First-principles data

Q: What does rev-vdW-DF2 give for Pd-doped stepped Ru(10-15) (one dopant atom on the Ru site 2.3 Å below the surface) (remark: this method missed its lab check on pure metals)?
A: The E_f(Pd_Ru) with respect to solid Pd and Ru is 0.68 eV and the solute segregation energy (zero at the corresponding site 3.9 Å deep, negative where this site is more stable) is 0.20 eV.

Q: What does HSE06 ΔSCF on r2SCAN geometries give for an In atom (with a share of the trapped electrons; neighbours O at 2.11, 2.12, 2.17 and 2.20 Å; nearest metal Zn at 2.60 Å; 2.17 Å from the defect) at an O vacancy with one H 3.7 Å away (charge -1; as H on metal; the missing O was bonded to 1 In, 1 Ga and 2 Zn; the metals nearest to the vacant site are Zn at 1.6 Å, In at 2.0 Å, In at 2.2 Å, Zn at 2.3 Å and Ga at 3.0 Å) in In-Ga-Zn oxide (amorphous, 4:2:3 metal atomic ratio) (remark: not checked against measurements; a learned potential made the glass; it may ionize in a larger cell; metals trap two of the electrons, and in HSE06 such forms are almost never as stable as charge +1; without the cell's charged background, about 0.2 eV higher per unit of positive charge)?
A: The indium 3d core-level binding energy minus its mean value in the film without defects is -0.09 eV.